Calculated properties

## ordered Mg₀.₅Zn₀.₅O (112̄0) in No. 156, 8.2 Å thick film
PW91 results
electron affinity: 3.57 eV

## ordered MgS₀.₅Se₀.₅ (112̄0) in No. 156, 10.4 Å thick film
HSE06@PBE results
electron affinity: 3.02 eV

## MgTa₂O₆ (magnesium ditantalate) in No. 136, (001) surface plane, 4.6 Å thick film
PBE results
electron affinity: 5.72 eV

## hexagonal Na3P in P63/mmc, (0001) surface, 4.4 Å film
PBE results
electron affinity: 2.14 eV

## Sn₃S₂Te₂Se₂, 2D form
HSE06 results
remark: doubtful
electron affinity: 5.08 eV

## ordered Mg₀.₅Zn₀.₅Te (112̄0) in No. 160, 8.8 Å thick film
HSE06@PBE results
electron affinity: 3.09 eV

## WSeTe in No. 186, 2D form, 3-layer slab
r²SCAN+rVV10 results
remark: doubtful
electron affinity: 3.23 eV

## alpha-cristobalite silicon(IV) oxide (001) in No. 92, 7.0 Å thick film
r2SCAN results
electron affinity: 4.24 eV
experiment: SiO2 (amorphous): electron affinity = 0.9 eV (300 K, approximate)

## Na₅LiC₆ (010) in No. 44, 18.2 Å thick film
r²SCAN+D3(BJ)-ATM results
electron affinity: 1.30 eV

## As₂SeS₂, 2D form
r2SCAN results
electron affinity: 3.68 eV

## ordered Ga₀.₅Al₀.₅Sb (112̄0) in No. 156, 4.4 Å thick film
PBE results
electron affinity: 3.77 eV

## RbLiF2 in C2/c, (001) surface, 7.7 Å film
HSE06@PBE results
electron affinity: 0.76 eV

## 1T-SnSe2 in P-3m1, sheet, 3 layers
HSE06@PBE results
electron affinity: 5.11 eV
experiment: SnSe2 (P-3m1): electron affinity = 5.18 eV (n-type)

## Cd₄ZnS₂Se₃ (100) in No. 44, 6.2 Å thick film
PBEsol results
electron affinity: 4.09 eV

## PtAsF in No. 156, 2D form, 1 monolayer
r²SCAN+rVV10 results
remark: doubtful
electron affinity: 4.24 eV

## M'-type yttrium orthotantalate (010), 16.3 Å thick film
vdW-DF2 results
electron affinity: 3.70 eV

## zinc blende gallium mononitride (110), 4.8 Å thick film
PBE results
electron affinity: 4.35 eV
experiment: GaN (wurtzite, P63mc): electron affinity = 4.1 eV (298 K)

## ordered Ge₀.₅Si₀.₅O₂ (100) in No. 113, 6.5 Å thick film
PBE results
electron affinity: 5.55 eV

## Sb₃GaSeS₃Te₂ in No. 8, 2D form, 2-layer slab
r²SCAN+D3(BJ) results
remark: doubtful
electron affinity: 5.55 eV

## MgC₂ (magnesium dicarbide) in No. 139, (001) surface plane, 14.1 Å thick film
PBEsol results
electron affinity: 4.51 eV

## B-tantalum(V) oxide (001), 8.0 Å thick film
PBEsol results
electron affinity: 5.38 eV
experiment: Ta2O5 (phase not stated): electron affinity = 3.3 eV

## Al₂O₃ (aluminium oxide) in No. 148, (112̄0) surface plane, 9.6 Å thick film
PBEsol results
electron affinity: 3.66 eV
experiment: Al2O3 (amorphous): electron affinity = 3 eV

## BiSb₃Se₄Te₂, Bi_Se⁰ center (site 2 of 4) in a sheet, 20-atom supercell
HSE06 results
remark: doubtful
electron affinity: 5.00 eV

## MoSe2, P substituting for Se in a sheet, 1 in 24
HSEsol results
electron affinity: 5.40 eV